{"formula": "Ag2MgPdF6", "sg": "C2/m, No. 12", "xc": "r2SCAN", "gap slope with pressure [meV/GPa]": -34.4, "computed gap slope with log volume [eV]": 2.24, "computed least direct gap slope with log volume [eV]": 2.24, "hydrostatic bulk modulus [GPa]": 65.2}